Computed values

crystal  space group  system  method  remark  result
amorphous Al2O3 film surface with an areal OH density of 7.2/nm²  -  MoCl5 adsorbed on a full inhibitor layer of bis(dimethylamino)dimethylsilane (bound by SiMe2(NMe2)2 + H* → SiC4H12N* + C2H7N; 1.8 per nm²), less one molecule per cell,, simulation cell cross-section 1.11 nm²  optB88-vdW//r2SCAN+rVV10  not checked against measurements; one patch of a glass that a learned potential made; the slab has a lower form  molecular adsorption energy (negative if bound) -1.74 eV
Ba2N  R-3m  crystal structure from r2SCAN  DFT-PBEsol  without dispersion, so weakly bound layers or chains may lie too far apart  product ρλ of resistivity and mean free path (constant mean free path, along a) 24.5 ×10⁻¹⁶ Ω m²; product ρλ of resistivity and mean free path (constant mean free path, along c) 119 ×10⁻¹⁶ Ω m²; product ρλ of resistivity and mean free path (constant mean free path, from the conductivity's mean over directions) 33.4 ×10⁻¹⁶ Ω m²
ZnRh  Pm-3m  -  LAK  not checked against measurements  ballistic conductance per area (across the (001) plane) 1.05 ×10¹⁵ S/m²; ballistic conductance per area (across the (110) plane) 1.01 ×10¹⁵ S/m²; ballistic conductance per area (across the (111) plane) 1.01 ×10¹⁵ S/m²; ballistic conductance per area (mean over all planes) 1.02 ×10¹⁵ S/m²
trimethylaluminum on Si(100)(2×1) with each dimer atom capped by one Cl  -  coverage 0.85 per nm², reacted: split into AlC2H6Cl (with Cl from the surface, unbound) and CH3 (on Si), 1 Al-C bond opened  rev-vdW-DF2//r2SCAN+rVV10  not checked against measurements; counts from the monomer, though the vapour can be largely dimers; other products may be lower  reactive adsorption energy from the gas (negative if exothermic) -1.33 eV
electron-attachment-induced cleavage of vapor-phase RuCl(CO)3 into neutral Ru(CO)3 and the atomic chlorine anion  -  -  ωB97M-V//ωB97X-D3(BJ)  not checked against measurements  thermochemical threshold energy at 0 K 0.08 eV
the gas-phase reaction InMe2(NHEt) → InMe2(NH2) + C2H4  -  -  CCSD(T)//PBE0-D3(BJ)  not checked against measurements  reaction enthalpy at 298 K 61.0 kJ/mol
potassium adatom on free-standing monolayer hexagonal BN  -  -  DFT-HSE06  lacks dispersion, which matters here; such sites, shapes and spins missed their lab check  distance from the K atom to its nearest neighbour, N (charge 0) 4.62 Å; Bader charge of the K atom (charge 0) 0.07 e
bare W(110) slab  -  bis(ethylbenzene)molybdenum adsorbed on a full inhibitor layer of acetylacetone (enol) (bound by Hacac → C5H7O2* + ½ H2; 2.7 per nm²), less one molecule per cell,, 1.48 nm² supercell, gas pressure 10 Pa  transition-state theory on optB88-vdW//r2SCAN+rVV10  not checked against measurements; with estimated vibrations  log10 of the equilibrium fractional coverage by the intact molecule, ignoring reactions (250 °C) -5.3
bare Cu(111) vs. a-SiO2 (4.1 OH/nm²)  -  initial uptake of HfCl4 after the inhibitor pyridine (100 Pa; a full layer wherever it stays), precursor pressure at the surface 10 Pa  transition-state theory on optB88-vdW//r2SCAN+rVV10 (no better than guessing on published processes)  r2SCAN+rVV10 missed its lab check on sticking probabilities; first steps on ideal surfaces, not a film's selectivity; one patch of a glass that a learned potential made; the limits are for a further step that takes 1 s or no time; the slab has a lower form; this approach missed its lab check on selectivity; uptake on Cu(111) is rough  lower limit of log10 of the uptake rate on Cu(111) over that on SiO2 (150 °C) -8.1; lower limit of log10 of the uptake rate on Cu(111) over that on SiO2 (250 °C) -9.6; lower limit of log10 of the uptake rate on Cu(111) over that on SiO2 (350 °C) -10.5; upper limit of log10 of the uptake rate on Cu(111) over that on SiO2 (150 °C) 0.0; upper limit of log10 of the uptake rate on Cu(111) over that on SiO2 (250 °C) 0.0; upper limit of log10 of the uptake rate on Cu(111) over that on SiO2 (350 °C) 0.0
clean InP(001)-2×4 with mixed dimers  -  reaction AsH3(g) → AsH2* + H* (dissociative adsorption; AsH2 goes to the In atom and H to the P atom) at the two atoms of one dimer (bare In and bare P), 2.77 nm² cell  r2SCAN+rVV10  -  length of the new As-In bond in the product 2.63 Å; length of the new H-P bond in the product 1.42 Å
a shorted capacitor of polar (Pca21) HfO2 (111) between Cu(111) electrodes  -  6 cation planes thick, fcc Cu strained to fit the film, abrupt single-domain model, polarization counted from cubic fluorite  r2SCAN+rVV10  not checked against measurements; the electrode is strained by up to 6.2%; an electrode reconstructed  out-of-plane polarization in the film's middle as a share of the bulk's 94 %
amorphous In-Ga-Zn-O (In:Ga:Zn = 1:1:2)  -  O atom (bonded to 2 In and 1 Zn at 1.91 to 2.07 Å), defect-free, melt-quenched sample 6  HSE06 on r2SCAN geometries  such values missed their lab check; a learned potential made the glass  quadrupole coupling C_Q of ¹⁷O 3.47 MHz
reaction Ni(CH3C(CH2)CH3)Cl* → NiCl* + CH3C(CH2)CH3* on Al/Ni-terminated NiAl(110)  -  -  RPBE//rev-vdW-DF2  only an estimate, as no saddle converged  activation barrier from the adsorbed reactant 1.55 eV
gaseous InFBr  -  name: bromofluoroindium  binary-encounter-Bethe (BEB) theory on Hartree-Fock orbitals with an ωB97M-V threshold  not checked against measurements  total electron-impact ionization cross section at 10 eV 0.0658 Å²; total electron-impact ionization cross section at 12 eV 0.364 Å²; total electron-impact ionization cross section at 15 eV 1.49 Å²; total electron-impact ionization cross section at 20 eV 3.39 Å²; total electron-impact ionization cross section at 30 eV 5.77 Å²; total electron-impact ionization cross section at 50 eV 7.88 Å²
free pair of neutral lithium and nickel atoms  -  most stable electronic state found, E = 0 for the dissociated atoms  scalar-relativistic Hartree-Fock  not checked against measurements  interaction energy (0.3 Å apart) 714.9 eV; interaction energy (0.35 Å apart) 481.9 eV; interaction energy (0.4 Å apart) 338.3 eV; interaction energy (0.45 Å apart) 246.0 eV; interaction energy (0.5 Å apart) 183.7 eV; interaction energy (0.6 Å apart) 106.8 eV
one additional H atom incorporated in an amorphous Pd78Cu6Si16 matrix  -  averaged over supercells, no ZPE correction  DFT-r2SCAN  this method missed its lab check on diffusion barriers; for H in metallic glasses such barriers are mostly above the measured ones; a learned potential made the glass  activation energy of permeation (per atom, from H2 gas) 0.10 eV
the gas-phase reaction LaEt3 + H2O → LaEt2(OH) + C2H6  -  -  ωB97M-V//PBE0-D3(BJ)  not checked against measurements; the reactants first form a complex; the barrier from the reactants' complex may be much higher  activation enthalpy at 298 K (one step, from separated reactants) -65.3 kJ/mol; Gibbs energy of activation at 298 K and 1 bar (one step, from separated reactants) -24 kJ/mol; Gibbs energy of activation at 500 K and 1 bar (one step, from separated reactants) 5 kJ/mol; Gibbs energy of activation at 700 K and 1 bar (one step, from separated reactants) 34 kJ/mol
gas-phase dissociative electron attachment e⁻ + InCl2(OMe) → InCl2⁻ + OCH3  -  -  B2GP-PLYP-D3(BJ)//ωB97X-D3(BJ)  not checked against measurements  thermochemical threshold energy at 0 K -0.47 eV
SiF3I(ads) on Si-terminated WSi2(112), tetragonal phase  -  -  r2SCAN+rVV10//rev-vdW-DF2  the same calculation in rev-vdW-DF2 missed its lab check on binding energies  harmonic free energy of adsorption at 10 Pa (200 °C) 0.82 eV; harmonic free energy of adsorption at 10 Pa (300 °C) 1.06 eV; harmonic free energy of adsorption at 10 Pa (400 °C) 1.30 eV
a-InGaZnO4 cooled at a rate of 3 × 10¹² K/s  -  O atom (bonded to 2 In, 1 Ga and 1 Zn; 2.44 Å from the defect) at interstitial H (charge -1; as H on metal; nearest metals Zn at 1.6 Å, Zn at 1.7 Å, Ga at 2.7 Å, In at 2.9 Å and In at 3.3 Å)  DFT-r2SCAN  such values missed their lab check; a learned potential made the glass; usually not the lowest form at this charge; the sign means little, as η is near 1  quadrupole coupling C_Q of ¹⁷O 2.64 MHz; field-gradient asymmetry η 0.95
Hf0.5Zr0.5O2:Al (Pca2₁, 6.25% cation-site substitution, 1.56% of O sites vacant for charge balance)  -  (111) layer biaxially strained by +1%, one Hf15Zr15Al2O63 quasirandom cell, no configurational averaging  r2SCAN+rVV10  -  effective coordination number of Al 5.1; mean bond length of Al 1.914 Å; effective coordination number of Hf 6.5; mean bond length of Hf 2.128 Å; effective coordination number of Zr 6.5; mean bond length of Zr 2.138 Å
gas-phase reaction CHBrI2⁻ → CBrI2⁻ + H  -  -  ωB97M-V//ωB97X-D3(BJ)  not checked against measurements  dissociation energy at 0 K 2.99 eV
dissociative electron capture by gaseous HfCl3(OSiH3) to give HfCl2(OSiH3)⁻ and atomic chlorine  -  -  B2GP-PLYP-D3(BJ)//ωB97X-D3(BJ)  not checked against measurements  thermochemical threshold energy at 0 K 4.14 eV
amorphous HfO2 with 6.7 OH per nm²  -  surface Hf atom (bonded to 6 O, and to S of the adsorbate; 3.3 Å below the adsorbate-free surface's top heavy atom) beside intact adsorbed MeSH, coverage 0.84 per nm²  r2SCAN+rVV10  one small patch, and a learned potential made the glass  shortest bond length Hf-O 1.99 Å; longest bond length Hf-O 2.26 Å; bond length Hf-S (to the adsorbate) 2.96 Å
GaN  P6_3mc  primary Ga recoil, WZ, PKA coordinated by 4 N, 192 atoms, 0 K, recoil ≈3° off a bond axis and away from that neighbor, 67° to a PKA→bonded neighbor vector, 72° to c, impact parameter b = 1.3 Å for Ga 4.3 Å downrange, single run, E_PKA = 24.8 eV  r2SCAN molecular dynamics  -  potential energy over the perfect crystal's (at 5.37 fs) 1.18 eV; potential energy over the perfect crystal's (at 8.1 fs) 2.16 eV; potential energy over the perfect crystal's (at 12.28 fs) 3.77 eV; potential energy over the perfect crystal's (at 18.09 fs) 6.37 eV; potential energy over the perfect crystal's (at 25.94 fs) 9.85 eV; potential energy over the perfect crystal's (at 39.04 fs) 12.86 eV
MoI4* + SiI3* → MoI3* + SiI4* step on the (112) surface of tetragonal MoSi2 with Si termination  -  -  RPBE//rev-vdW-DF2  close to its periodic image, so may depend on the cell's size; only an estimate, as no saddle converged  activation barrier from the separately adsorbed reactants 0.97 eV
(101) surface of α-cristobalite SiO2 with a single-silanol density of 4.9 nm⁻²  -  O atom (in C3H9O3Si; bonded to H and O; accepting an H bond from O, donating an H bond to O) of the adsorbed product of the step O-SiMe3* + O3 → O-SiMe2(CH2-OOOH)* (earlier: SiMe3(NMe2) binds at O-H and loses NMe2 as HNMe2), at a coverage of 0.61/nm²  r2SCAN ΔSCF on r2SCAN+rVV10 geometries  its lab check passed, but had no case like this; the product may have lower forms; less sure, as electrons probably drifted into a level that the hole pulls down  core-level O 1s binding energy (from the vacuum level of the adsorbate-free surface, calibrated to one measured line) 539.75 eV; core-level O 1s binding-energy shift (relative to the substrate's own line) 1.78 eV; final-state (screening) part of the O 1s shift (relative to the substrate's own line) -0.15 eV
ferroelectric o-phase (Pca21) Hf0.5Zr0.5O2 (111) layer between two grounded Ru (0001) contacts  -  8 cation planes thick, ordered alloy, hcp Ru strained to fit the film, abrupt single-domain model, polarization counted from cubic fluorite, planes counted from the interface that the polarization points away from  r2SCAN+rVV10  not checked against measurements  density of states at the Fermi level in cation plane 1 0.092 per eV per cation; density of states at the Fermi level in cation plane 2 0.0054 per eV per cation; density of states at the Fermi level in cation plane 3 0.00025 per eV per cation; density of states at the Fermi level in cation plane 4 1.7e-05 per eV per cation; density of states at the Fermi level in cation plane 5 1.5e-05 per eV per cation; density of states at the Fermi level in cation plane 6 0.00034 per eV per cation
the second transition state in the aqueous cleavage of the Si-N bond of Si(OSiH3)3-NHSiH3 (a cluster model of silicon oxynitride) by H3PO4  -  3 further explicit waters, etchant at 1 mol/L, associative path; at this point: Si-N breaks  B3LYP-D4/C-PCM  -  Si-N distance (bond to the leaving group) 2.545 Å; magnitude of the imaginary frequency 116 cm-1
single Zn impurity in carbon-doped silicon oxide (SiCOH) with 25% CH2 bridging  -  averaged over the lowest-energy site in each cell  DFT-r2SCAN  not checked against measurements; the glass is a bond-switching model  transition level above valence band (+2/0) 1.35 eV
the gas-phase dissociative ionization e⁻ + Nb(OH) → Nb + OH⁺ + 2 e⁻  -  -  B2GP-PLYP-D3(BJ)//ωB97X-D3(BJ)  not checked against measurements  thermochemical threshold energy at 0 K 17.71 eV
polar orthorhombic Hf0.5Zr0.5O2 with Ce substituting for 6.25% of the cations  -  epitaxially strained to the (111) plane of the polar phase at +1% biaxial strain, in its own lowest-energy orientation, single Hf15Zr15Ce2O64 SQS  HSE06 on r2SCAN+rVV10 geometries  not checked against measurements  highest filled level relative to the polar Pca21 film's (aligned at the anions) 0.00 eV; lowest empty level relative to the polar Pca21 film's (aligned at the anions) 0.00 eV